formula	system	method	remark	result
(111)-oriented Si with 100% of its top-layer atoms carrying one OH apiece	etch step (*Si)3Si(OH) + HF(g) + HF(g) → (*Si)3SiF + HF(g) + H2O(g) (HF replacing OH, with a second HF as the proton's relay), 1.15 nm² cell	transition-state theory on rev-vdW-DF2//r2SCAN+rVV10	r2SCAN+rVV10 missed its lab check on barriers; a higher saddle may lie on the way; the products lie above the transition state	log10 of the rate constant in s⁻¹ for passage from the adsorbed state through the TS at 25 °C -4.4; log10 of the rate constant in s⁻¹ for passage from the adsorbed state through the TS at 250 °C 3.0; log10 of the rate constant in s⁻¹ for passage from the adsorbed state through the TS at 600 °C 6.9
SiO2 (amorphous, OH coverage 4.1 nm⁻²)	reaction O-H* + O-SnI3* → (O)2SnI2* + HI (later ligand exchange; following O-H* + SnI4 → O-SnI3* + HI; the grafted Sn is bonded to one O of the surface), 1.45 nm² cell	transition-state theory on r2SCAN+rVV10	this method missed its lab check on barriers; one patch of a glass that a learned potential made	log₁₀ k at 100 °C (barrier crossing, k in s⁻¹) -4.7; log₁₀ k at 200 °C (barrier crossing, k in s⁻¹) -1.0; log₁₀ k at 300 °C (barrier crossing, k in s⁻¹) 1.4; log₁₀ k at 400 °C (barrier crossing, k in s⁻¹) 3.1
amorphous Si3N4 functionalized with NH2 (4.3/nm²) and NH (4.3/nm²)	etch step (*N)3SiF + HCl(g) → (*N)2SiClF + *NH (HCl breaking the Si-N back bond), at the Si that starts bonded to F at 1.61, N at 1.74, N at 1.74 and N at 1.75 Å, whose 1.74 Å bond breaks, 1.16 nm² cell	transition-state theory on HSE06-D3(BJ)//r2SCAN+rVV10 with a ωB97M-V cluster correction	r2SCAN+rVV10 missed its lab check on barriers; a higher saddle may lie on the way; a proton is already shared or passed in the adsorbed state; its edge-sharing tetrahedra may be unusually reactive; one patch of a glass that a learned potential made; one site of one small amorphous model; the saddle covers only a later part of the step; the surface is metastable, as it has a lower form	log10 of the rate constant in s⁻¹ for passage from the adsorbed state through the TS at 25 °C -26.3; log10 of the rate constant in s⁻¹ for passage from the adsorbed state through the TS at 250 °C -9.6; log10 of the rate constant in s⁻¹ for passage from the adsorbed state through the TS at 600 °C -0.7
hydroxylated α-Al2O3(0001) with 15.3 bridging OH per nm²	reaction O-TiCl3* + H2O → O-TiCl2(OH)* + HCl (co-reactant's ligand exchange; following O-H* + TiCl4 → O-TiCl3* + HCl; the grafted Ti is bonded to one O and two OH of the surface), 1.37 nm² cell	transition-state theory on rev-vdW-DF2//r2SCAN+rVV10	r2SCAN+rVV10 missed its lab check on barriers; the products lie above the transition state	lg(k/s⁻¹) for passage over the barrier from the adsorbed state at 300 °C 4.7; lg(k/s⁻¹) for passage over the barrier from the adsorbed state at 400 °C 5.8
Si0.5Ge0.5(100), with OH on each dimer's Si and H on its Ge, on alternate sides of the row	reaction O-H* + ZnEt2 → O-ZnEt* + C2H6 (first ligand exchange), 1.22 nm² cell	transition-state theory on ωB97M-V//r2SCAN+rVV10	r2SCAN+rVV10 missed its lab check on barriers; one random arrangement of the alloy	common logarithm of the rate constant in s⁻¹ for the adsorbed reactant to cross the barrier at 300 °C 4.8; common logarithm of the rate constant in s⁻¹ for the adsorbed reactant to cross the barrier at 400 °C 6.0
otherwise bare Ge(001)-(2×1)	reaction SbH2* → SbH* + H* (decomposition of an adsorbed fragment; the group's H moves to a surface Ge atom that is bonded to its site, and its Sb atom bonds to a surface Ge atom that is bonded to its site) at neighbouring atoms of two dimers in one row (Ge-SbH2 and Ge-H), 2.56 nm² cell	transition-state theory on r2SCAN+rVV10	this method missed its lab check on barriers; a state with two lone dangling bonds may have a lower, spin-polarized form	log10 k (k in s⁻¹) at 300 °C 10.8; log10 k (k in s⁻¹) at 400 °C 11.0; log10 k (k in s⁻¹) at 500 °C 11.1
hydroxylated anatase TiO2(001), OH_t density = 4.7 nm⁻² (t = terminal)	reaction O-H* + Ti(C5Me5)(OMe)3 → O-Ti(OMe)3* + C5Me5H (first ligand exchange), 1.28 nm² cell	transition-state theory on rev-vdW-DF2//r2SCAN+rVV10	r2SCAN+rVV10 missed its lab check on barriers; a barrierless path may exist; a lower path may exist	common logarithm of the rate constant in s⁻¹ for the adsorbed reactant to cross the barrier at 100 °C -4.7; common logarithm of the rate constant in s⁻¹ for the adsorbed reactant to cross the barrier at 200 °C -0.9; common logarithm of the rate constant in s⁻¹ for the adsorbed reactant to cross the barrier at 300 °C 1.5; common logarithm of the rate constant in s⁻¹ for the adsorbed reactant to cross the barrier at 400 °C 3.2